Calculated properties

r2SCAN+rVV10 on rev-vdW-DF2 geometries predicts that an ordered monolayer of the thiol C11H22S (R-SH → RS* + ½ H2, R = undec-10-enyl) on clean Au(111) single-crystal surface (remark: this kind of calculation missed its lab check; without the metal adatoms that real thiolates bind; without the herringbone reconstruction) has a grafting density giving the lowest per-molecule energy (of 3.92, 4.58 and 5.49) of 3.92 molecules/nm². rev-vdW-DF2 gives an ordered monolayer of C6H6O (R-OH → RO* + ½ H2, R = phenyl) on clean Cu(100) single-crystal surface (remark: this kind of calculation missed its lab check) a grafting density giving the lowest per-molecule energy (of 3.94, 4.51 and 5.26) of 3.94 molecules/nm².